| formula | symmetry | case | functional | remark | workfunction [eV] |
|---|---|---|---|---|---|
| Co₄Fe₃ | - | (001)-oriented film, about 10 Å thick ({100} on the underlying cubic axes), with Pd for the outermost Co | HSE06 hybrid DFT | - | 4.84 |
| Fe₂MnNi₂(0001) surface | R3̄m, No. 166 | 8.0 Å film | HISS | doubtful: the cells may be in different spin or electronic states, so their differences needn't come from the stated change | 4.72 |
| NiSiZr(001) surface | I4/mmm, No. 139 | 6.5 Å film | DFT (PBEsol) | - | 3.07 |
| MgNi₅ | - | (010)-oriented film, about 11 Å thick, with Au for the outermost Ni | DFT-LDA | - | 5.51 |
| HfO₈TiV₂(010) surface | Cmmm, No. 65 | 9.9 Å film | r2SCAN+rVV10 | - | 5.30 |
| La₄ScY₄(001) surface | I4/mmm, No. 139 | 5.1 Å film | r2SCAN meta-GGA | - | 2.70 |
| Bi₂CaRh(101) surface | P4/nmm, No. 129 | 8.2 Å film | rev-vdW-DF2 | - | 4.07 |
| BiNiSn | - | (112̄0)-oriented film, about 8 Å thick (on the ordered crystal's own axes), with Pb for the outermost Sn | HSE06 hybrid DFT | - | 4.17 |